Simulation summary

The recoil ejection of HfBr3 from the surface of initially bare amorphous HfO₂, then with 7.5 HBr per nm² added (collective outward-normal kick to HfBr₃, 2 Hf-Br and 1 Hf-O surface bonds, Hf 1.29 Å below the highest atom, 1.19 nm² cell, 0 K) was studied in DFT-r2SCAN (remark: a learned potential made the glass), where its pre-recoil average Bader net charge of the oxygen atoms bonded to it equals -1.33 e.